P4/mmm CoPt(101) on Fm-3m PbTe(111) by r2SCAN+rVV10 (remark: this method failed a lab check: work of separation) => work of separation (WoS) 1.29 J m-2
orthorhombic Nb5B6 (010)/antifluorite Mg2Si (111) by r2SCAN+rVV10 (remark: this method failed a lab check: work of separation) => work of separation (WoS) 2.40 J m-2
P63/mmc C(0001) on R-3m BaNiF6(11-20) by r2SCAN+rVV10 (remark: this method failed a lab check: work of separation) => work of separation (WoS) 0.375 J m-2
trigonal Sb2Te (0001)/cubic TiN (100) by r2SCAN+rVV10 => work of separation (WoS) 0.644 J m-2, shortest nearest-neighbour distance across the interface 3.03 Å, V_CPD 1.52 eV
tetragonal Sn (110)/tetragonal CuAl2 (110), lattice match 2 by r2SCAN+rVV10 => work of separation (WoS) 1.67 J m-2, shortest nearest-neighbour distance across the interface 2.61 Å, V_CPD 0.0837 eV
fcc Al (100)/tetragonal TiAlN2 (110) [rock salt (100)], lattice match 3 by r2SCAN+rVV10 => work of separation (WoS) 1.28 J m-2, shortest nearest-neighbour distance across the interface 2.07 Å, V_CPD 1.90 eV
film of CoAl (110) on tungsten carbide-structured TaN (10−10) by r2SCAN+rVV10 => interfacial cleavage energy 2.48 J m-2, work of adhesion (capped at twice the metal surface energy) 2.48 J m-2, contact angle 94.1 deg, metal–substrate distance 1.79 Å
cubic AlP (100)/α-Bi2Ti4O11 (100) by r2SCAN+rVV10 => work of separation (WoS) 1.44 J m-2, shortest nearest-neighbour distance across the interface 1.74 Å, interface dipole 0.862 eV
tetragonal BaCu2O2 (001)/tetragonal LaCuOSe (102) by r2SCAN+rVV10 => work of separation (WoS) 1.17 J m-2, shortest nearest-neighbour distance across the interface 1.89 Å, interface dipole -1.88 eV
hexagonal Pt2B (0001)/fcc Pt (111) by r2SCAN+rVV10 => work of separation (WoS) 3.71 J m-2, shortest nearest-neighbour distance across the interface 2.87 Å, V_CPD -0.541 eV
trigonal HfTe2 (0001)/rhombohedral Pt3Te4 (0001) by r2SCAN+rVV10 => work of separation (WoS) 0.460 J m-2, shortest nearest-neighbour distance across the interface 3.81 Å, V_CPD 0.106 eV
R-3 ZnGeO3(0001) on R-3m GeSb2Te4(0001) by r2SCAN+rVV10 => work of separation (WoS) 0.461 J m-2, shortest nearest-neighbour distance across the interface 2.89 Å, interface dipole 0.690 eV
bcc Nb (110)/orthorhombic SrRuO3 (100) by r2SCAN+rVV10 => work of separation (WoS) 4.10 J m-2, shortest nearest-neighbour distance across the interface 2.02 Å, V_CPD -0.210 eV
fcc Pd (111)/trigonal CaZn2As2 (0001) by r2SCAN+rVV10 (remark: this method failed a lab check: work of separation) => work of separation (WoS) 2.26 J m-2
bcc Na (111)/hexagonal ZrNi3 (0001) by r2SCAN+rVV10 => work of separation (WoS) 1.46 J m-2, shortest nearest-neighbour distance across the interface 2.68 Å, V_CPD -2.05 eV
M-LiTa3O8 (010)/cubic Sc2O3 (100) by r2SCAN+rVV10 => work of separation (WoS) 1.80 J m-2, shortest nearest-neighbour distance across the interface 1.85 Å, interface dipole 0.861 eV
hexagonal ZrNi3 (0001)/fcc Cu (111) by r2SCAN+rVV10 => work of separation (WoS) 3.64 J m-2, shortest nearest-neighbour distance across the interface 2.33 Å, V_CPD -0.214 eV
fcc Ag (111)/trigonal BaMg2Bi2 (0001) by r2SCAN+rVV10 (remark: this method failed a lab check: work of separation) => work of separation (WoS) 1.23 J m-2
cubic VN (100)/rhombohedral PdCoO2 (0001), lattice match 2 by r2SCAN+rVV10 => work of separation (WoS) 3.25 J m-2, shortest nearest-neighbour distance across the interface 2.03 Å, V_CPD -0.688 eV
cubic TiC (100)/cubic TaN (100), lattice match 2 by r2SCAN+rVV10 => work of separation (WoS) 2.08 J m-2, shortest nearest-neighbour distance across the interface 2.08 Å, V_CPD 1.47 eV
rhombohedral MgCN2 (01-12)/orthorhombic SrCaSn (001), lattice match 3 by r2SCAN+rVV10 => work of separation (WoS) 0.582 J m-2, shortest nearest-neighbour distance across the interface 2.69 Å, interface dipole -0.186 eV
monoclinic MoO2 (10-1)/rhombohedral KErS2 (10-14) by r2SCAN+rVV10 (remark: this method failed a lab check: work of separation) => work of separation (WoS) 0.783 J m-2
fcc Al (100)/tetragonal NiSi3P4 (100) by r2SCAN+rVV10 (remark: this method failed a lab check: work of separation) => work of separation (WoS) 1.64 J m-2
tetragonal MgF2 (110)/tetragonal InGaSb2 (100) [zincblende (110)] by r2SCAN+rVV10 => work of separation (WoS) 0.616 J m-2, shortest nearest-neighbour distance across the interface 2.37 Å, interface dipole 0.376 eV